crystal  space group  system  theory  remark  result
B4Sb3P  P-43m  -  PBE  doubtful: it includes the strain energy of another functional's geometry  excess enthalpy over a mechanical mixture of F-43m BP and F-43m BSb 91.41 meV per atom
zinc-blende GaN  -  In replacing Ga, site fraction 1/16  MACE-MPA-0 (machine-learned potential)  -  substitution energy 1.38 eV
Ag3Li3Sn2  Pmmm, orthorhombic  -  PBE  -  E_f -0.23 eV/atom
SnGeBiSb3Te8  Pm  -  PBE  -  E_f -0.03 eV/atom
Ge7Si  Amm2, orthorhombic  neutral vacancy on the Ge sublattice (site 2 of 5), Ge-rich limit, 32-atom supercell  PBEsol  -  formation energy E_f 2.43 eV
(100) CuSe2 surface  Pnnm, orthorhombic  film 15.0 angstroms in thickness  r2SCAN+rVV10  doubtful: it includes the strain energy of another functional's geometry  surface energy γ 0.63 J m-2
(110) Br2Cs2I4Sn surface  Imm2, orthorhombic  film 6.6 angstroms in thickness  PBEsol  -  electron affinity (EA) 4.93 eV
InN2Sc  P4/mmm, tetragonal  -  PET-MAD-S 1.6 (machine-learned potential)  -  atomic volume 12.0 Å^3/atom
AlHf4N12VZr6  C2, monoclinic  -  PBEsol  -  crystallographic density Dx 9.312 g/cm3; avg. NN distance rNN 2.178 Å; a-axis length 10.47 Å; b 9.511 Å; cell length c 5.482 Å; β (conventional cell) 99.97 deg
Pt2Ga3  P-3m1  Cu substituting for Pt, 1 in 12  PBEsol  doubtful  electronic density of states near the Fermi level (within about 0.4 eV) 0.230 states/eV per atom
GeNi2Si  Pmn2_1, orthorhombic  -  PBE  -  electronic density of states near the Fermi level (within about 0.2 eV) 0.277 states/eV per atom
MgIn2  C2/m  neutral Mg vacancy, 27-atom cell  PBEsol  -  average outward breathing displacement of the defect's nearest neighbours -0.042 Å; max. displacement of host atoms 0.055 Å
Al4Cd2OS7  R3m, rhombohedral  -  MACE-MPA-0 (machine-learned potential)  -  atomic volume 18.5 Å^3/atom
Mg3O5Zn2  C2/m, monoclinic  -  PBEsol  -  conduction-band effective mass 0.28 m₀
GaLiSSe  Cm, monoclinic  -  PBE+D3  -  atomic volume 21.4 Å^3/atom
löllingite (As2Fe)  -  (100) slab, film 7.9 angstroms in thickness  PBE0  -  computed smallest direct gap 0.418 eV